First-principles data

amorphous InGaZnO4 quenched at 270 K/ps, O atom (bonded to 2 Ga and 1 Zn at 1.84 to 1.95 Å), quenched sample no. 3, free of defects by LAK on r²SCAN geometries (remark: such values missed their lab check; a learned potential made the glass) => quadrupole coupling C_Q of ¹⁷O 3.92 MHz